Simulation summary

r²SCAN gives amorphous Co67Si20P13 (remark: a learned potential made the glass) a density (d) of 7.460 g/cc, a mean coordination number of 11.8, an average bond length of 2.478 Å and an energy of formation of -0.213 eV/atom.

r2SCAN+rVV10 predicts that non-crystalline Hf<sub>0.55</sub>Zr<sub>0.45</sub>O<sub>1.58</sub>N<sub>0.28</sub> (remark: a learned potential made the glass) has a density (d) of 7.852 g/cc, a Young's modulus of elasticity of 143 GPa, an average cation coordination number of 6.31, an average bond length of 2.128 Å and an energy of formation of -3.36 eV/atom.

r²SCAN gives non-crystalline SnO<sub>2</sub>-MgO-Ga<sub>2</sub>O<sub>3</sub>-ZnO (molar ratio 60.9:22.8:8.7:7.6) (remark: a learned potential made the glass) a DC dielectric constant of 13.2.

r2SCAN with HSE06's shift predicts that non-crystalline SiO<sub>2</sub>-B<sub>2</sub>O<sub>3</sub>-P<sub>2</sub>O<sub>5</sub>-Li<sub>2</sub>O (molar ratio 71.8:16:6.4:5.8) (remark: a learned potential made the glass) has a calculated Tauc band gap of 7.84 eV and a refractive index (633 nm) of 1.462.

r²SCAN predicts that non-crystalline In<sub>2</sub>O<sub>3</sub>-ZnO-SnO<sub>2</sub>-ZrO<sub>2</sub> (molar ratio 19:36.9:28.6:15.5) (remark: a learned potential made the glass) has a DC dielectric constant of 17.5.

r²SCAN gives amorphous Si74Zn26 oxide (remark: a learned potential made the glass) a DC dielectric constant of 5.17.

r2SCAN with HSE06's shift predicts that amorphous Ge30Sb18Te52 (remark: a learned potential made the glass; this method failed a lab check: Tauc gap, between like materials) has a calculated Tauc band gap of 0.511 eV.

r2SCAN+rVV10 predicts that amorphous Sn67Ga25Hf8 oxide (remark: a learned potential made the glass) has a density (d) of 6.599 g/cc, a Young's modulus of elasticity of 125 GPa, an average cation coordination number of 5.69, an average bond length of 2.039 Å and an energy of formation of -1.96 eV/atom.